Relaxed structures from a DFT study of the aqueous cleavage of the Si-H bond of Si(SiH3)F2-H (a cluster model of silicon) by OH⁻ with N(CH3)4⁺; 3 further explicit waters, its parts already together

They can include metastable forms and fragments. Learned potentials proposed many of the starting structures.

The reactants' complex (4 C, 2 F, 23 H, 1 N, 4 O and 2 Si atoms, singlet), relaxed in B3LYP-D4 in a continuum of water:
36
pbc="F F F"
F -1.217 -2.024 2.025
Si 0.172 -2.455 2.747
F 0.683 -3.728 1.881
Si 1.746 -0.716 2.641
H -0.197 -2.976 4.078
O 1.009 -1.496 -1.412
C 0.482 2.406 -0.068
N -0.962 2.054 -0.263
C -1.194 1.673 -1.695
C -1.317 0.898 0.622
C -1.816 3.235 0.086
O -1.405 -2.42 -1.033
O 0.926 -0.852 -3.934
O 2.632 -3.29 -0.442
H 1.204 0.438 3.399
H 2.994 -1.204 3.278
H 1.991 -0.341 1.231
H 1.135 -0.685 -0.899
H 0.635 2.678 0.983
H 0.726 3.251 -0.723
H 1.092 1.533 -0.327
H -0.931 2.527 -2.33
H -2.253 1.416 -1.818
H -0.562 0.809 -1.931
H -1.119 1.18 1.663
H -2.378 0.663 0.483
H -0.702 0.041 0.331
H -2.867 2.961 -0.064
H -1.541 4.069 -0.569
H -1.635 3.497 1.136
H -1.581 -2.334 -0.085
H -0.47 -2.037 -1.153
H 0.983 -1.107 -2.949
H 1.588 -1.403 -4.375
H 2.148 -3.678 0.301
H 2 -2.583 -0.813

The products' complex (4 C, 2 F, 23 H, 1 N, 4 O and 2 Si atoms, singlet), relaxed in B3LYP-D4 in a continuum of water:
36
pbc="F F F"
F 1.7 -0.534 -1.679
Si 2.063 -1.736 -0.447
F 2.41 -2.916 0.781
Si 0.348 -3.148 -1.22
H 0.754 -0.913 3.595
O 1.755 -0.559 0.728
C -3.432 1.259 0.095
N -1.985 0.868 0.093
C -1.565 0.513 -1.302
C -1.784 -0.314 0.994
C -1.156 2.016 0.587
O 2.555 2.051 0.896
O 3.64 -1.876 -1.008
O 1.913 2.216 -1.834
H -0.409 -2.648 -2.402
H -0.657 -3.401 -0.146
H 0.893 -4.486 -1.597
H 2.172 2.334 -0.894
H -4.022 0.41 -0.272
H -3.723 1.512 1.121
H -3.559 2.126 -0.564
H -2.175 -0.332 -1.643
H -0.505 0.238 -1.291
H -1.726 1.386 -1.945
H -2.101 -0.037 2.006
H -0.722 -0.579 0.984
H -2.391 -1.146 0.616
H -1.313 2.871 -0.08
H -1.476 2.262 1.606
H -0.104 1.713 0.578
H 2.305 1.095 0.848
H 1.366 -1.331 3.768
H 3.826 -1.306 -1.768
H 1.787 -0.91 1.631
H 1.808 1.247 -1.897
H 3.51 2.053 1.061

An intermediate (4 C, 2 F, 23 H, 1 N, 4 O and 2 Si atoms, singlet), relaxed in B3LYP-D4 in a continuum of water:
36
pbc="F F F"
F -1.931 -2.099 -2.661
Si -1.542 -2.484 -0.985
F -1.129 -2.88 0.685
Si -3.264 -1.018 -0.313
H -1.795 -3.926 -1.251
O 0.043 -1.917 -1.196
C 1.883 1.425 -0.68
N 0.496 1.946 -0.45
C 0.561 3.397 -0.08
C -0.313 1.787 -1.702
C -0.145 1.174 0.663
O 2.077 -0.824 2.63
O -0.646 -1.416 2.968
O 2.333 -2.103 0.228
H -3.283 -0.681 1.139
H -3.218 0.273 -1.057
H -4.594 -1.626 -0.622
H 1.477 -2.067 -0.271
H 1.815 0.367 -0.957
H 2.343 2.005 -1.489
H 2.456 1.539 0.247
H -0.46 3.757 0.092
H 1.161 3.497 0.832
H 1.026 3.948 -0.907
H 0.175 2.351 -2.506
H -0.359 0.722 -1.953
H -1.32 2.177 -1.516
H -1.163 1.554 0.81
H 0.451 1.313 1.571
H -0.166 0.116 0.382
H 2.631 -1.304 3.264
H 2.206 -1.297 1.769
H 0.207 -1.557 -2.08
H -0.837 -1.91 2.145
H 2.514 -3.047 0.35
H 0.309 -1.193 2.899

An intermediate (4 C, 2 F, 23 H, 1 N, 4 O and 2 Si atoms, singlet), relaxed in B3LYP-D4 in a continuum of water:
36
pbc="F F F"
F 2.306 2.507 0.195
Si 1.401 2.657 1.532
F 1.779 4.156 2.016
Si 2.099 1.094 3.123
H -3.12 -0.156 0.085
O -0.148 2.648 1.125
C -0.764 -1.265 -2.551
N 0.327 -0.381 -2.025
C 0.634 -0.754 -0.606
C 1.557 -0.55 -2.864
C -0.124 1.049 -2.08
O -2.427 -2.422 0.72
O -0.739 -1.595 2.7
O -1.8 0.872 1.893
H 1.203 1.171 4.303
H 3.495 1.396 3.527
H 2.031 -0.262 2.526
H -0.807 1.91 1.421
H -0.423 -2.306 -2.499
H -1.655 -1.121 -1.93
H -0.969 -0.981 -3.59
H 1.461 -0.128 -0.255
H -0.261 -0.584 0.001
H 0.921 -1.812 -0.578
H 1.874 -1.598 -2.808
H 2.341 0.108 -2.47
H 1.314 -0.279 -3.898
H 0.677 1.681 -1.682
H -0.335 1.306 -3.124
H -1.029 1.149 -1.469
H -2.752 -1.493 0.439
H -3.22 -2.871 1.051
H -1.316 -1.997 2.001
H 0.167 -1.716 2.38
H -2.355 0.484 1.128
H -1.342 0.082 2.263
